{"compound": "bare Ru(0001)", "system": "surface Ru atom (bonded to H and 9 Ru, and to 2 C of the adsorbate; 0.1 Å above the adsorbate-free surface's top heavy atom) beside intact adsorbed acetylacetone (enol), coverage 0.99 per nm²", "method": "PBEsol ΔSCF on r2SCAN+rVV10 geometries", "remark": "its lab check passed, but had no case like this", "core-level Ru 3d5/2 binding energy (from the Fermi level, calibrated to one measured line) [eV]": 279.74, "core-level Ru 3d5/2 binding-energy shift (relative to the substrate's own line) [eV]": -0.25}